{"compound": "CHCH2OH adsorbed on Ru(0001)", "method": "rev-vdW-DF2", "remark": "this method missed its lab check", "formation energy (against CH4(g), H2O(g) and H2(g)) [eV]": 1.54}